Simulation summary

## TcAl6 (Cmcm)
DFT-LDA results
net spin moment: 0.00 Bohr magnetons per atom

## orthorhombic Ga2GeO5 (Pnnm)
r2SCAN meta-GGA results
remark: no self-trapped carrier was found
self-trapping energy EST for electrons: 0.00 eV

## monoclinic BiRu32Mg31P32 (Cm)
DFT (PBEsol) results
net spin moment: 0.00 Bohr magnetons per atom

## tetragonal AgTi2 (I4/mmm)
DFT (PBEsol) results
net spin moment: 0.00 Bohr magnetons per atom

## hexagonal AlZr2N (P6_3/mmc), (0001) slab, slab: large
r2SCAN meta-GGA results
r²SCAN adsorption energy of F: -3.128 eV

## Hf4C3As (P63/mmc), (10-11) surface
r2SCAN meta-GGA results
surface energy σ: 2.27 J/m2

## hexagonal ZnPrGe (P6_3/mmc), (10-14) slab
RPBE results
RPBE ΔE_ads(*O): -1.82 eV

## hexagonal Ta5N6 (P6_3/mcm)
r2SCAN meta-GGA results
ρ_calc: 13.06 g/cc
energy above the convex hull of competing phases: 220 meV/atom
E_coh per atom: 7.34 eV atom⁻¹
DOS at the Fermi level: 0.49 per eV per atom